{"compound": "gaseous GeEt3Cl⁻", "system": "doublet, anion of: chlorotriethylgermane", "method": "ωB97X-D3(BJ)", "remark": "the ion is at best metastable", "shortest center-to-ligand Ge-C distance [Å]": 1.984, "max. central atom-ligand distance d(Ge-C) [Å]": 2.041, "r(Ge-Cl) [Å]": 2.746, "smallest C–Ge–C bond angle [°]": 101, "largest C–Ge–C bond angle [°]": 106, "minimum C-Ge-Cl angle [°]": 89}
{"compound": "gaseous GeCpMe3⁻", "system": "doublet, in loosely held pieces, anion of: (cyclopentadienyl)trimethylgermane", "method": "ωB97X-D3(BJ)", "remark": "the ion is at best metastable", "minimum Ge-C distance [Å]": 1.965}